Computed values

formula	symmetry	theory	result
KNaO	P4/nmm, tetragonal	r2SCAN + spin-orbit coupling	valence spin splitting 0.00 meV; valence spin splitting coefficient α 0.00 eV Å; conduction spin splitting 0.00 meV; conduction spin splitting coefficient α 0.00 eV Å
CaWN3	C2/m	r2SCAN + spin-orbit coupling	valence spin splitting 0.00 meV; valence spin splitting coefficient α 0.00 eV Å; conduction spin splitting 0.00 meV; conduction spin splitting coefficient α 0.00 eV Å
bis(guanidinium) hexafluorosilicate	C2/m, monoclinic	r2SCAN + spin-orbit coupling	valence spin splitting 0.00 meV; valence spin splitting coefficient α 0.00 eV Å; conduction spin splitting 0.00 meV; conduction spin splitting coefficient α 0.00 eV Å
Sr3In2Ge3O12	Ia-3d	r2SCAN + spin-orbit coupling	valence spin splitting 0.00 meV; valence spin splitting coefficient α 0.00 eV Å; conduction spin splitting 0.00 meV; conduction spin splitting coefficient α 0.00 eV Å
YScBrCl2	C2/m	r2SCAN + spin-orbit coupling	valence spin splitting 0.00 meV; valence spin splitting coefficient α 0.00 eV Å; conduction spin splitting 0.00 meV; conduction spin splitting coefficient α 0.00 eV Å
AsCaMgSbSr	Cmc21, orthorhombic	r2SCAN + spin-orbit coupling	valence spin splitting 0.00 meV; valence spin splitting coefficient α 0.15 eV Å; conduction spin splitting 0.00 meV
KPbPS4	Pnma	r2SCAN + spin-orbit coupling	valence spin splitting 0.00 meV; valence spin splitting coefficient α 0.00 eV Å; conduction spin splitting 0.00 meV; conduction spin splitting coefficient α 0.00 eV Å
CaI4Sn	C2/m, monoclinic	r2SCAN + spin-orbit coupling	valence spin splitting 0.00 meV; valence spin splitting coefficient α 0.00 eV Å; conduction spin splitting 0.00 meV; conduction spin splitting coefficient α 0.00 eV Å
KPbCl3	Cmcm	r2SCAN + spin-orbit coupling	valence spin splitting 0.00 meV; valence spin splitting coefficient α 0.00 eV Å; conduction spin splitting 0.00 meV; conduction spin splitting coefficient α 0.00 eV Å
AsBaMgPSr	Cmc21, orthorhombic	r2SCAN + spin-orbit coupling	valence spin splitting 0.00 meV; valence spin splitting coefficient α 0.09 eV Å; conduction spin splitting 0.00 meV
Bi4O4Se3	Amm2, orthorhombic	r2SCAN + spin-orbit coupling	valence spin splitting 0.00 meV; conduction spin splitting 360 meV; conduction spin splitting coefficient α 2.3 eV Å
Mg3Mo2O11Se	P-1, triclinic	r2SCAN + spin-orbit coupling	valence spin splitting 0.00 meV; valence spin splitting coefficient α 0.00 eV Å; conduction spin splitting 0.00 meV; conduction spin splitting coefficient α 0.00 eV Å